r²SCAN+rVV10 predicts that K2MgSnTe4 in I-42m has a bulk modulus of 21 GPa.

r²SCAN predicts that ScRhH3 in Pm-3m has an E_form of -0.53 eV atom⁻¹.

Measurements on AgGaS2 (I-42d) find a bulk modulus of 67 GPa (chalcopyrite). r²SCAN predicts that chalcopyrite silver gallium sulfide in I-42d has a bulk modulus of 68 GPa.

r²SCAN gives Cs5ReO6 in C2/m a principal EFG component Vzz at O of 2.89 10²¹ V/m², an asymmetry parameter of the electric field gradient at the oxygen site of 0.06 and a ¹⁷O quadrupole coupling constant CQ of 1.79 MHz.